Relaxed structures from a DFT study of CF3C(O)CCO adsorbed on Rh(100)

They can include metastable forms and reference structures, such as a clean host or a free molecule. Learned potentials proposed many of the starting structures, and made any amorphous part.

A slab (C4F3O2Rh80), relaxed in rev-vdW-DF2 with the first 48 atoms held:
89
Lattice="10.7803 0 0 0 10.7803 0 0 0 25" pbc="T T F"
Rh 0 0 6
Rh 2.695 0 6
Rh 5.39 0 6
Rh 8.085 0 6
Rh 0 2.695 6
Rh 2.695 2.695 6
Rh 5.39 2.695 6
Rh 8.085 2.695 6
Rh 0 5.39 6
Rh 2.695 5.39 6
Rh 5.39 5.39 6
Rh 8.085 5.39 6
Rh 0 8.085 6
Rh 2.695 8.085 6
Rh 5.39 8.085 6
Rh 8.085 8.085 6
Rh 1.347 1.347 7.906
Rh 4.043 1.347 7.906
Rh 6.738 1.347 7.906
Rh 9.433 1.347 7.906
Rh 1.347 4.043 7.906
Rh 4.043 4.043 7.906
Rh 6.738 4.043 7.906
Rh 9.433 4.043 7.906
Rh 1.347 6.738 7.906
Rh 4.043 6.738 7.906
Rh 6.738 6.738 7.906
Rh 9.433 6.738 7.906
Rh 1.347 9.433 7.906
Rh 4.043 9.433 7.906
Rh 6.738 9.433 7.906
Rh 9.433 9.433 7.906
Rh 0 0 9.811
Rh 2.695 0 9.811
Rh 5.39 0 9.811
Rh 8.085 0 9.811
Rh 0 2.695 9.811
Rh 2.695 2.695 9.811
Rh 5.39 2.695 9.811
Rh 8.085 2.695 9.811
Rh 0 5.39 9.811
Rh 2.695 5.39 9.811
Rh 5.39 5.39 9.811
Rh 8.085 5.39 9.811
Rh 0 8.085 9.811
Rh 2.695 8.085 9.811
Rh 5.39 8.085 9.811
Rh 8.085 8.085 9.811
Rh 1.364 1.352 11.725
Rh 6.736 1.351 11.719
Rh 9.453 1.362 11.704
Rh 1.347 4.048 11.731
Rh 4.042 4.039 11.726
Rh 6.737 4.038 11.725
Rh 9.438 4.054 11.731
Rh 1.347 6.736 11.731
Rh 6.729 6.728 11.709
Rh 9.435 6.747 11.735
Rh 1.335 9.43 11.748
Rh 4.03 9.428 11.745
Rh 6.726 9.434 11.729
Rh 9.436 9.435 11.726
Rh 4.07 1.319 11.767
Rh 4.054 6.753 11.75
Rh 0.006 2.703 13.55
Rh 8.093 2.701 13.543
Rh 8.084 5.368 13.544
Rh 0.001 0.026 13.581
Rh 2.69 0.001 13.562
Rh 5.423 0.019 13.634
Rh 8.122 0.096 13.564
Rh 2.696 2.696 13.555
Rh 5.396 2.701 13.556
Rh 0.001 5.404 13.558
Rh 2.688 5.393 13.554
Rh 5.386 5.373 13.55
Rh 5.36 8.039 13.616
Rh 8.034 7.985 13.627
Rh 2.662 8.078 13.561
Rh 10.718 8.14 13.664
C 8.414 9.508 14.978
O 5.977 9.317 15.203
C 9.843 9.263 15.247
C 7.229 8.849 15.463
O 10.503 9.295 16.265
F 6.222 7.052 16.674
C 7.241 7.942 16.697
F 8.396 7.247 16.795
F 7.107 8.688 17.817

A slab (C4F3O2Rh80), relaxed in rev-vdW-DF2 with the first 48 atoms held:
89
Lattice="10.7803 0 0 0 10.7803 0 0 0 25" pbc="T T F"
Rh 0 0 6
Rh 2.695 0 6
Rh 5.39 0 6
Rh 8.085 0 6
Rh 0 2.695 6
Rh 2.695 2.695 6
Rh 5.39 2.695 6
Rh 8.085 2.695 6
Rh 0 5.39 6
Rh 2.695 5.39 6
Rh 5.39 5.39 6
Rh 8.085 5.39 6
Rh 0 8.085 6
Rh 2.695 8.085 6
Rh 5.39 8.085 6
Rh 8.085 8.085 6
Rh 1.347 1.347 7.906
Rh 4.043 1.347 7.906
Rh 6.738 1.347 7.906
Rh 9.433 1.347 7.906
Rh 1.347 4.043 7.906
Rh 4.043 4.043 7.906
Rh 6.738 4.043 7.906
Rh 9.433 4.043 7.906
Rh 1.347 6.738 7.906
Rh 4.043 6.738 7.906
Rh 6.738 6.738 7.906
Rh 9.433 6.738 7.906
Rh 1.347 9.433 7.906
Rh 4.043 9.433 7.906
Rh 6.738 9.433 7.906
Rh 9.433 9.433 7.906
Rh 0 0 9.811
Rh 2.695 0 9.811
Rh 5.39 0 9.811
Rh 8.085 0 9.811
Rh 0 2.695 9.811
Rh 2.695 2.695 9.811
Rh 5.39 2.695 9.811
Rh 8.085 2.695 9.811
Rh 0 5.39 9.811
Rh 2.695 5.39 9.811
Rh 5.39 5.39 9.811
Rh 8.085 5.39 9.811
Rh 0 8.085 9.811
Rh 2.695 8.085 9.811
Rh 5.39 8.085 9.811
Rh 8.085 8.085 9.811
Rh 1.349 1.347 11.73
Rh 4.038 1.347 11.731
Rh 9.435 1.334 11.748
Rh 6.733 1.364 11.725
Rh 4.046 4.042 11.726
Rh 9.438 4.03 11.745
Rh 1.357 6.729 11.709
Rh 4.047 6.737 11.725
Rh 6.735 6.736 11.719
Rh 9.431 6.726 11.729
Rh 1.338 9.435 11.735
Rh 4.032 9.438 11.731
Rh 9.43 9.435 11.726
Rh 6.723 9.454 11.705
Rh 1.332 4.054 11.75
Rh 6.766 4.07 11.767
Rh 5.383 0.006 13.55
Rh 2.716 8.084 13.544
Rh 5.384 8.092 13.543
Rh 2.682 0.001 13.558
Rh 8.061 0 13.583
Rh 0.008 2.662 13.56
Rh 2.692 2.688 13.554
Rh 5.389 2.696 13.555
Rh 8.084 2.69 13.562
Rh 0.047 5.361 13.616
Rh 2.712 5.386 13.55
Rh 5.384 5.396 13.556
Rh 8.067 5.423 13.634
Rh 0.099 8.034 13.627
Rh 7.989 8.122 13.564
Rh 10.727 10.718 13.663
C 9.356 8.414 14.977
O 9.548 5.977 15.203
C 9.598 9.844 15.243
C 10.014 7.23 15.465
O 9.562 10.508 16.259
F 1.033 6.228 16.677
C 0.14 7.243 16.7
F 0.829 8.4 16.801
F 10.173 7.103 17.819

A slab (C4F3O2Rh80), relaxed in rev-vdW-DF2 with the first 48 atoms held:
89
Lattice="10.7803 0 0 0 10.7803 0 0 0 25" pbc="T T F"
Rh 0 0 6
Rh 2.695 0 6
Rh 5.39 0 6
Rh 8.085 0 6
Rh 0 2.695 6
Rh 2.695 2.695 6
Rh 5.39 2.695 6
Rh 8.085 2.695 6
Rh 0 5.39 6
Rh 2.695 5.39 6
Rh 5.39 5.39 6
Rh 8.085 5.39 6
Rh 0 8.085 6
Rh 2.695 8.085 6
Rh 5.39 8.085 6
Rh 8.085 8.085 6
Rh 1.347 1.347 7.906
Rh 4.043 1.347 7.906
Rh 6.738 1.347 7.906
Rh 9.433 1.347 7.906
Rh 1.347 4.043 7.906
Rh 4.043 4.043 7.906
Rh 6.738 4.043 7.906
Rh 9.433 4.043 7.906
Rh 1.347 6.738 7.906
Rh 4.043 6.738 7.906
Rh 6.738 6.738 7.906
Rh 9.433 6.738 7.906
Rh 1.347 9.433 7.906
Rh 4.043 9.433 7.906
Rh 6.738 9.433 7.906
Rh 9.433 9.433 7.906
Rh 0 0 9.811
Rh 2.695 0 9.811
Rh 5.39 0 9.811
Rh 8.085 0 9.811
Rh 0 2.695 9.811
Rh 2.695 2.695 9.811
Rh 5.39 2.695 9.811
Rh 8.085 2.695 9.811
Rh 0 5.39 9.811
Rh 2.695 5.39 9.811
Rh 5.39 5.39 9.811
Rh 8.085 5.39 9.811
Rh 0 8.085 9.811
Rh 2.695 8.085 9.811
Rh 5.39 8.085 9.811
Rh 8.085 8.085 9.811
Rh 1.345 1.347 11.729
Rh 4.054 1.334 11.748
Rh 9.432 1.339 11.732
Rh 6.727 1.358 11.704
Rh 1.347 4.037 11.728
Rh 4.042 4.046 11.723
Rh 6.736 4.045 11.721
Rh 9.44 4.033 11.728
Rh 1.352 6.746 11.738
Rh 6.736 6.732 11.715
Rh 9.465 6.731 11.721
Rh 4.032 9.44 11.744
Rh 6.724 9.432 11.726
Rh 9.435 9.427 11.723
Rh 4.067 6.766 11.764
Rh 1.335 9.437 11.752
Rh 5.385 2.713 13.549
Rh 8.083 2.72 13.543
Rh 8.089 5.377 13.54
Rh 8.102 7.98 13.544
Rh 2.658 0.011 13.56
Rh 5.358 0.05 13.62
Rh 8.022 0.114 13.624
Rh 0.001 2.67 13.557
Rh 2.688 2.691 13.552
Rh 0.007 5.357 13.551
Rh 2.701 5.383 13.554
Rh 5.397 5.385 13.555
Rh 2.712 8.085 13.558
Rh 5.425 8.075 13.633
Rh 0.051 7.996 13.684
Rh 10.7 10.739 13.667
C 8.403 9.342 14.954
C 9.861 9.41 15.051
O 5.99 9.586 15.221
C 7.257 10.025 15.467
O 10.653 8.803 15.813
C 7.333 0.12 16.717
F 6.447 1.14 16.678
F 8.571 0.645 16.871
F 7.058 10.163 17.817

A slab (C4F3O2Rh80), relaxed in rev-vdW-DF2 with the first 48 atoms held:
89
Lattice="10.7803 0 0 0 10.7803 0 0 0 25" pbc="T T F"
Rh 0 0 6
Rh 2.695 0 6
Rh 5.39 0 6
Rh 8.085 0 6
Rh 0 2.695 6
Rh 2.695 2.695 6
Rh 5.39 2.695 6
Rh 8.085 2.695 6
Rh 0 5.39 6
Rh 2.695 5.39 6
Rh 5.39 5.39 6
Rh 8.085 5.39 6
Rh 0 8.085 6
Rh 2.695 8.085 6
Rh 5.39 8.085 6
Rh 8.085 8.085 6
Rh 1.347 1.347 7.906
Rh 4.043 1.347 7.906
Rh 6.738 1.347 7.906
Rh 9.433 1.347 7.906
Rh 1.347 4.043 7.906
Rh 4.043 4.043 7.906
Rh 6.738 4.043 7.906
Rh 9.433 4.043 7.906
Rh 1.347 6.738 7.906
Rh 4.043 6.738 7.906
Rh 6.738 6.738 7.906
Rh 9.433 6.738 7.906
Rh 1.347 9.433 7.906
Rh 4.043 9.433 7.906
Rh 6.738 9.433 7.906
Rh 9.433 9.433 7.906
Rh 0 0 9.811
Rh 2.695 0 9.811
Rh 5.39 0 9.811
Rh 8.085 0 9.811
Rh 0 2.695 9.811
Rh 2.695 2.695 9.811
Rh 5.39 2.695 9.811
Rh 8.085 2.695 9.811
Rh 0 5.39 9.811
Rh 2.695 5.39 9.811
Rh 5.39 5.39 9.811
Rh 8.085 5.39 9.811
Rh 0 8.085 9.811
Rh 2.695 8.085 9.811
Rh 5.39 8.085 9.811
Rh 8.085 8.085 9.811
Rh 4.04 1.342 11.723
Rh 6.751 1.347 11.726
Rh 9.443 1.355 11.744
Rh 1.35 4.042 11.729
Rh 4.043 4.034 11.732
Rh 9.421 4.029 11.747
Rh 6.749 4.053 11.704
Rh 1.348 6.733 11.728
Rh 4.036 6.728 11.728
Rh 6.739 6.74 11.721
Rh 9.433 6.741 11.723
Rh 1.343 9.441 11.738
Rh 4.01 9.426 11.72
Rh 6.74 9.427 11.715
Rh 1.36 1.352 11.753
Rh 9.409 9.46 11.764
Rh 5.393 5.415 13.543
Rh 8.091 5.408 13.549
Rh 5.386 8.072 13.54
Rh 5.374 10.675 13.544
Rh 10.763 0 13.558
Rh 0.037 2.706 13.56
Rh 8.117 2.745 13.619
Rh 5.453 2.809 13.624
Rh 0.007 5.386 13.552
Rh 2.694 5.365 13.557
Rh 2.688 8.052 13.552
Rh 8.079 8.08 13.555
Rh 10.774 8.078 13.554
Rh 8.051 10.771 13.633
Rh 2.775 2.654 13.667
Rh 2.645 10.693 13.684
C 5.072 1.258 14.953
C 3.615 1.324 15.052
O 7.485 1.506 15.223
C 6.217 1.942 15.469
O 2.823 0.725 15.819
C 6.136 2.814 16.72
F 7.023 3.834 16.687
F 4.897 3.339 16.87
F 6.406 2.074 17.82

A slab (C4F3O2Rh80), relaxed in rev-vdW-DF2 with the first 48 atoms held:
89
Lattice="10.7803 0 0 0 10.7803 0 0 0 25" pbc="T T F"
Rh 0 0 6
Rh 2.695 0 6
Rh 5.39 0 6
Rh 8.085 0 6
Rh 0 2.695 6
Rh 2.695 2.695 6
Rh 5.39 2.695 6
Rh 8.085 2.695 6
Rh 0 5.39 6
Rh 2.695 5.39 6
Rh 5.39 5.39 6
Rh 8.085 5.39 6
Rh 0 8.085 6
Rh 2.695 8.085 6
Rh 5.39 8.085 6
Rh 8.085 8.085 6
Rh 1.347 1.347 7.906
Rh 4.043 1.347 7.906
Rh 6.738 1.347 7.906
Rh 9.433 1.347 7.906
Rh 1.347 4.043 7.906
Rh 4.043 4.043 7.906
Rh 6.738 4.043 7.906
Rh 9.433 4.043 7.906
Rh 1.347 6.738 7.906
Rh 4.043 6.738 7.906
Rh 6.738 6.738 7.906
Rh 9.433 6.738 7.906
Rh 1.347 9.433 7.906
Rh 4.043 9.433 7.906
Rh 6.738 9.433 7.906
Rh 9.433 9.433 7.906
Rh 0 0 9.811
Rh 2.695 0 9.811
Rh 5.39 0 9.811
Rh 8.085 0 9.811
Rh 0 2.695 9.811
Rh 2.695 2.695 9.811
Rh 5.39 2.695 9.811
Rh 8.085 2.695 9.811
Rh 0 5.39 9.811
Rh 2.695 5.39 9.811
Rh 5.39 5.39 9.811
Rh 8.085 5.39 9.811
Rh 0 8.085 9.811
Rh 2.695 8.085 9.811
Rh 5.39 8.085 9.811
Rh 8.085 8.085 9.811
Rh 1.349 1.344 11.738
Rh 6.74 1.345 11.728
Rh 9.431 1.347 11.741
Rh 4.043 1.353 11.737
Rh 4.045 4.049 11.724
Rh 6.749 4.046 11.72
Rh 9.45 4.031 11.743
Rh 1.343 6.728 11.733
Rh 4.042 6.749 11.725
Rh 6.74 6.74 11.719
Rh 9.437 6.729 11.732
Rh 1.349 9.423 11.728
Rh 4.025 9.445 11.743
Rh 6.73 9.431 11.724
Rh 9.431 9.426 11.718
Rh 1.356 4.023 11.751
Rh 5.427 2.708 13.541
Rh 2.706 5.426 13.548
Rh 5.402 5.402 13.547
Rh 8.078 8.077 13.549
Rh 10.771 8.065 13.546
Rh 8.034 10.767 13.549
Rh 2.655 0.026 13.636
Rh 8.096 2.701 13.552
Rh 2.776 2.787 13.603
Rh 0.002 5.365 13.561
Rh 8.088 5.385 13.551
Rh 2.694 8.089 13.559
Rh 5.385 8.092 13.552
Rh 5.379 10.779 13.555
Rh 0.053 2.659 13.692
Rh 10.687 10.695 13.675
C 0.655 1.272 15.091
C 2.052 1.085 15.523
O 2.844 2.149 15.512
C 10.317 0.531 15.566
O 9.538 0.286 16.431
F 1.661 9.773 16.644
C 2.358 0.154 16.71
F 3.673 10.63 16.762
F 2.028 0.76 17.874
